Calculated properties

At the r²SCAN+rVV10 level, the reaction Ru(EtCp)2 → Ru(EtCp)* + EtCp* (Ru(EtCp)2 = bis(ethylcyclopentadienyl)ruthenium) on surface-hydroxylated (-111)-oriented monoclinic HfO$_{2}$ carrying 2.3 terminally bound and 2.3 bridged OH per nm² (supercell area of 1.31 nm²) (remark: not checked against measurements) shows a reaction energy to the adsorbed products relative to the separated reactants (annealed surface) of 0.63 eV.
According to optB88-vdW//r²SCAN+rVV10, the reaction SiMe2Cl2 → SiMe2Cl* + Cl* (SiMe2Cl2 = dichlorodimethylsilane) on clean copper (111) surface (supercell area of 0.88 nm²) (remark: not checked against measurements) has an energy of the adsorbed products relative to the separated reactants of -0.72 eV.